Computed values

Q: What does HSE06 hybrid DFT give for triclinic BaTi11O20 in P-1?
A: The calculated band gap E_g is 1.29 eV.

Q: What does GW (G0W0@r²SCAN) give for cubic In4As3P in P-43m?
A: The calculated band gap E_g is 0.59 eV.

Q: What does HSE06 hybrid DFT give for CsK3Tl2Cl6 in C2/m?
A: The calculated band gap E_g is 5.06 eV.

Q: What does r2SCAN meta-GGA give for rhombohedral Zr2AgZn16 in R3m?
A: The calculated band gap E_g is 0.00 eV.